Simulation summary

When the point defect K(La) in Mg2LaAg in F-43m (on 1 of 8 sublattice sites) is calculated with LDA (remark: doubtful: it includes the strain energy of another functional's geometry), the ΔE_sub is 1.9 eV.

We ran rMS-RPBEl on the point defect Ge(Ti) in lithium niobate-type magnesium titanate (on 1 of 8 sublattice sites) (remark: doubtful: it includes the strain energy of another functional's geometry) and found that its ΔE_sub is 4.5 eV.

When S substituting for Se in Ge3SeTe2 in P3m1 (1 in 4) is calculated with HSE06 (remark: doubtful: it includes the strain energy of another functional's geometry), the ΔE_sub is 0.2 eV.

When the point defect Mn(Ru) (14-fold site) in Ru6GeSi5 in Pmmm (on 1 of 12 sublattice sites) is calculated with PET-OMat-S (machine-learned potential), the ΔE_sub is 0.5 eV.

When the point defect Ti(Zn) (site 1 of 3) in tetragonal zinc phosphide (on 1 of 24 sublattice sites) is calculated with HSE06 (remark: doubtful: it includes the strain energy of another functional's geometry), the ΔE_sub is 0.2 eV.

We ran AM05 on the point defect Sb(Se) (site 4 of 4) in Mg3Pb4S3Se4 in Cm (on 1 of 12 sublattice sites) (remark: doubtful: it includes the strain energy of another functional's geometry) and found that its ΔE_sub is 2.3 eV.

When the point defect Sn(Te) in Cu2ZnGeTe4 in I-42m (on 1 of 16 sublattice sites) is calculated with PET-OMat-S+D3(BJ) (machine-learned potential), the ΔE_sub is 1.2 eV.

We ran PBEsol on the point defect Sn(Hf) (6-fold site) in HfGeSiN4 in Cm (on 1 of 4 sublattice sites) and found that its ΔE_sub is 3.8 eV.

When the point defect P(Se) (next to 2 Cd and 2 Zn) in Cd3Zn5S5Se3 in Cm (on 1 of 6 sublattice sites) is calculated with PBEsol, the ΔE_sub is 1.8 eV.

When the point defect Re(Mo) in ZrWMo2S8 in P-6m2 (on 1 of 6 sublattice sites) is calculated with rVV10, the ΔE_sub is 1.5 eV.

We ran MACE-MPA-0 (machine-learned potential) on the point defect Bi(Hg) (site 2 of 2) in Hg2Zn4S3Se3 in P3m1 (on 1 of 8 sublattice sites) and found that its ΔE_sub is 0.7 eV.

When the point defect Al(Si) in MgLaRhSi2 in I-4m2 (on 1 of 10 sublattice sites) is calculated with r2SCAN, the ΔE_sub is 0.9 eV.

We ran N12 on the point defect Ba(La) in Th3P4-type La3Se4 (on 1 of 12 sublattice sites) and found that its ΔE_sub is 0.1 eV.

When the point defect Mn(Ge) in zinc metagermanate ilmenite (on 1 of 8 sublattice sites) is calculated with SOGGA (remark: doubtful: it includes the strain energy of another functional's geometry), the ΔE_sub is 0.2 eV.

When the point defect Ag(Ge) in germanium diselenide in I-42d (on 1 of 10 sublattice sites) is calculated with r2SCAN+rVV10, the ΔE_sub is 2.9 eV.

When the point defect Cl(Se) in La6As3TeSe2 in P-1 (on 1 of 6 sublattice sites) is calculated with MACE-MPA-0 (machine-learned potential), the ΔE_sub is 0.5 eV.

When the point defect Ge(Al) in Pd3Al in I4/mcm (on 1 of 8 sublattice sites) is calculated with optB88-vdW (remark: doubtful: it includes the strain energy of another functional's geometry), the ΔE_sub is 1.0 eV.

We ran PBEsol on Cu substituting for Mn in Nb3MnS6 in P6322 (1 in 4) and found that its ΔE_sub is 0.9 eV.

We ran r2SCAN-L on Ga substituting for Si (site 1 of 6) in PtSi3As2 in P1 (1 in 18) (remark: doubtful: it includes the strain energy of another functional's geometry) and found that its ΔE_sub is 0.3 eV.

When the point defect N(S) in MnNi3S4 in P-43m (on 1 of 16 sublattice sites) is calculated with MACE-MPA-0 (machine-learned potential), the ΔE_sub is 1.4 eV.

When the point defect As(S) (site 4 of 7) in NbW3S7Se in Cm (on 1 of 14 sublattice sites) is calculated with r2SCAN+D3(BJ), the ΔE_sub is 2.3 eV.

We ran MACE-MPA-0 (machine-learned potential) on the point defect Pt(Ni) (site 4 of 4) in Ni9Sn2Sb in P4/mmm (on 1 of 36 sublattice sites) and found that its ΔE_sub is -0.1 eV.

We ran PET-OMat-S (machine-learned potential) on the point defect Cl(S) (site 6 of 7) in Ag4CdGe2S7 in Cc (on 1 of 14 sublattice sites) and found that its ΔE_sub is -0.2 eV.

When Sc substituting for Al in Fe3Al in Fm-3m (1 in 8) is calculated with PBEsol, the ΔE_sub is 1.2 eV.